Computed values

At the TM level, tetragonal intermetallic VRuGa in No. 107 (remark: doubtful: it includes the strain energy of another functional's geometry) shows an E_form of -0.41 eV per atom. At the PET-OMat-S (machine-learned potential) level, tetragonal intermetallic Ti4VGa3 in No. 140 shows a bulk modulus B of 120 GPa. According to WC, the (110) facet of tetragonal ordered In0.5Al0.5P in No. 122 (6.0 Å slab) has an ionization potential (IP) of 5.41 eV. At the HISS level, rhombohedral strontium gold germanide SrAu6Ge in No. 166 shows a density of states N(E) averaged over approximately E_F ± 0.2 eV of 0.270 states/eV per atom. According to r2SCAN+D3(BJ), monoclinic zirconium tin sulfide Zr3SnS8 in No. 8 has an E_form of -1.51 eV per atom. At the HSE06 hybrid DFT level, a neutral O interstitial in La2Pd3AuAs4 in P-4m2 (30-atom cell, from the pure elements) (remark: doubtful: it includes the strain energy of another functional's geometry) shows a formation energy E_f of -1.52 eV. According to vdW-DF2, the (100) facet of orthorhombic ordered Sc0.2In0.6Ga0.2N in No. 44 (6.9 Å slab) (remark: doubtful: the cells may differ in a second way, such as a distortion that only some of them made, so their differences needn't come from the stated change) has an ionization potential (IP) of 5.37 eV. According to HSE06 hybrid DFT, tetragonal lead selenide PbSe2 in No. 140 has a calculated max. energy gap near E_F of 0.266 eV and a calculated HOMO-LUMO gap of 0.266 eV. At the WC level, a substitutional Ga impurity at the In site in tetragonal intermetallic Sc3AuIn2 in No. 123 (substituted fraction x = 1/8) shows a density of states N(E) averaged over approximately E_F ± 0.4 eV of 0.828 states/eV per atom. According to r2SCAN meta-GGA, the (100) surface of Sn4PSe3 in I4/mmm (8.7 Å film) has a surface formation energy of 0.26 J/m2. At the vdW-DF-cx level, a neutral Si vacancy (site 3 of 5) in SnSi5C4Ge2 in Pm (24-atom cell) shows a density of states N(E) averaged over approximately E_F ± 0.4 eV of 0.133 states/eV per atom. At the DFT-LDA level, a (101) film of BaRu2As2 (about 8 Å thick (on the ordered crystal's own axes), with P for the outermost As) shows a density of states N(E) averaged over approximately E_F ± 0.2 eV of 0.800 states/eV per atom. At the r2SCAN meta-GGA level, a substitutional Al impurity at the Fe site in tetragonal intermetallic Hf4FePt in No. 124 (substituted fraction x = 1/4) shows a density of states N(E) averaged over approximately E_F ± 0.4 eV of 1.066 states/eV per atom. According to r2SCAN meta-GGA, tetragonal nickel palladium silicide Ni3PdSi4 in No. 107 has a density of states N(E) averaged over approximately E_F ± 0.4 eV of 0.279 states/eV per atom. At the r2SCAN meta-GGA level, Bi substituting for Zn in spinel ZnGa2O4 in Fd-3m (1 in 4) shows a ΔE_sub of 4.80 eV. According to r2SCAN meta-GGA, a neutral B-on-Fe antisite in monoclinic B2 Fe1 O4 in No. 15 (supercell size: 28 atoms) (remark: not the ground state) has a M_tot per cell of 11 μB and a maximum site-projected spin moment of 3.608 μB. At the r2SCAN meta-GGA level, orthorhombic zirconium palladium bismuth antimonide Zr4Pd2Bi3Sb3 in No. 42 (remark: doubtful) shows an energy of mixing ΔE_mix (reference states: Zr2PdSb3 and Zr2PdBi3, both in space group P-4m2) of 24.08 meV atom⁻¹. According to DFT (PBEsol), Na3LiCu2As2 in Pm has a bulk modulus B of 35 GPa. At the r2SCAN meta-GGA level, a substitutional Ti impurity at the Ba site in orthorhombic barium copper oxide Ba2CuO3 in No. 71 (substituted fraction x = 1/10) shows a ⟨d_NN⟩ (dopant site, 7-fold coordination) of 2.299 Å and a change in cell volume per atom of -0.544 %. According to r2SCAN meta-GGA, Pt substituting for Hf in rock-salt HfC in Fm-3m (1 in 16) has a lattice parameter a of 4.628 Å, a ⟨d_NN⟩ (dopant site, 6-fold coordination) of 2.322 Å and a change in cell volume per atom of -0.842 %. At the r2SCAN meta-GGA level, a free-standing 2D crystal of monoclinic niobium tin sulfide Nb2Sn3S10 in No. 12 (1L) (remark: doubtful: it includes the strain energy of another functional's geometry) shows an E_form of -0.73 eV per atom. According to r2SCAN+rVV10, a neutral Ge-on-Ru antisite in cubic magnesium ruthenium cobalt germanide MgRuCoGe in No. 216 (supercell size: 32 atoms) has a density of states N(E) averaged over approximately E_F ± 0.4 eV of 0.356 states/eV per atom. According to r2SCAN+SOC, the (10-10) facet of rhombohedral intermetallic LaAg2Zn in No. 166 (7.9 Å slab) has a density of states N(E) averaged over approximately E_F ± 0.2 eV of 0.725 states/eV per atom. At the rMS-RPBEl level, a substitutional S impurity at the N site (next to 1 B) in tetragonal B2 La2 N3 Ni2 Y1 in No. 139 (substituted fraction x = 1/15) shows a density of states N(E) averaged over approximately E_F ± 0.4 eV of 0.395 states/eV per atom.